Calculated properties

Within DFT (r2SCAN), an O atom (bonded to 1 In, 1 Ga and 1 Zn; 2.85 Å from the defect) at an O vacancy (charge +2; the missing O was bonded to 1 In, 1 Ga and 2 Zn; nearest metals Ga at 1.9 Å, In at 2.1 Å, Zn at 2.5 Å, Zn at 2.5 Å and In at 3.7 Å) in melt-quenched amorphous InGaZnO4 (quench rate 3 K/ps) (remark: not checked against measurements; a learned potential made the glass; without the cell's charged background, about 0.2 eV higher per unit of positive charge; with the core hole its sign may differ) is found to have an initial-state O 1s binding-energy shift (relative to its element's mean in the defect-free film) of -0.04 eV and an initial-state O 1s binding-energy shift (relative to the same atom without the defect) of 0.17 eV.